First-principles data

When the (010) surface of ScWN3 (P21/m) (3.5 Å film) is calculated with HSE06, the mean NN distance is 1.842 Å, the film thickness (nucleus to nucleus) is 2.136 Å and the shortest interatomic contact is 1.740 Å. When the (100) surface of ZnIn5Ga4 (C2/m) (8.4 Å film) is calculated with r²SCAN, the mean NN distance is 2.792 Å and the shortest interatomic contact is 2.553 Å. We ran r2SCAN+D3(BJ) on a two-dimensional structure of hafnium tantalum titanium selenide (HfTa2TiSe8) (No. 8) (2-layer) and found that its mean NN distance is 2.582 Å, its z_max − z_min of the atomic positions is 9.432 Å and its avg. interlayer spacing is 6.199 Å. We ran PBEsol on the (100) surface of FeCoPt4Ni2 (I4/mmm) (7.6 Å film) and found that its mean NN distance is 2.557 Å, its film thickness (nucleus to nucleus) is 5.629 Å and its shortest interatomic contact is 2.540 Å.